Calculated properties

r²SCAN shifted to the HSE06 gap run on Na₂O₄Os (space group #189) finished: refractive index at long wavelengths = 2.23, electronic permittivity = 4.96, refractive index at 589 nm = 2.34, birefringence at long wavelengths = 0.024, birefringence at 589 nm = 0.205, onset of direct absorption at 1 per μm = 1.94 eV
r²SCAN shifted to the HSE06 gap run on CuAuF5 (space group P-1) finished: refractive index at long wavelengths = 1.81, electronic permittivity = 3.26, refractive index at 589 nm = 1.88, birefringence at long wavelengths = 0.323, birefringence at 589 nm = 0.390, Abbe number = 13
r²SCAN shifted to the HSE06 gap run on AlH₆LiMg (space group #150) finished: refractive index at long wavelengths = 1.89, electronic permittivity = 3.56, refractive index at 589 nm = 1.94, birefringence at long wavelengths = 0.026, birefringence at 589 nm = 0.029, Abbe number = 26
r²SCAN shifted to the HSE06 gap run on Rb2TlHoF6 (space group I4/m) finished: refractive index at long wavelengths = 1.54, electronic permittivity = 2.38, refractive index at 589 nm = 1.56, birefringence at long wavelengths = 0.006, birefringence at 589 nm = 0.006, Abbe number = 46